DFT results

When CsSc3Te5 (C2/m) is calculated with r2SCAN+rVV10, the mean atomic volume is 33 A^3/atom. We ran r2SCAN meta-GGA on SrLaCo2N2 (P42/nnm) and found that its ΔEf is -0.7 eV atom⁻¹.